DFT results

Within ωB97X-D3(BJ), gaseous Se(NH2)(NEtMe)⁻ (doublet, in loosely held pieces, anion of: amido(ethylmethylamido)selenium) (remark: the ion is at best metastable) is found to have a Hirshfeld charge q(Se) of -0.60 e and a net Hirshfeld spin population at the Se site of 0.03. Within r²SCAN+rVV10 on rescaled rev-vdW-DF2 geometries, Ni/Si-terminated NiSi(111) with one Ni atom 0.3 Å below the surface replaced by O (off-site relaxation of O, indices for a cell with b < a < c) (remark: the same calculation in rev-vdW-DF2 missed its lab check on pure metals) is found to have an E_f(O_Ni) referenced to H₂O(g) − H₂(g) and to FM bulk Ni of 0.23 eV. Within r²SCAN, a Ga atom (bonded to 4 O; 3.38 Å from the defect) at interstitial H (charge -1; as a hydroxyl; nearest metals Ga at 2.4 Å, Zn at 2.5 Å, Zn at 2.6 Å, In at 2.7 Å and In at 2.8 Å) in amorphous InGaZnO₄ cooled from the melt at 3 K/ps (remark: such values missed their lab check; a learned potential made the glass; metals trap two of the electrons, and in HSE06 such forms are almost never as stable as charge +1; includes a lasting rearrangement of the glass; the sign means little, as η is near 1) is found to have a ⁷¹Ga C_Q of -19.0 MHz and an electric-field-gradient (EFG) asymmetry η of 0.94. tricarbonyl(1,3-cyclohexadiene)ruthenium adsorbed on α-cristobalite SiO2(101) with 2.4 OSiMe3 and 2.4 OH per nm² (molecularly adsorbed at 0.61 per nm²) was studied in r²SCAN+rVV10 (remark: distant slab atoms move, so it may depend on the cell's size; one of several forms of this termination), where its adsorbate net charge from Bader analysis equals -0.01 e and its adsorbate-induced shift of the vacuum level equals -0.33 eV.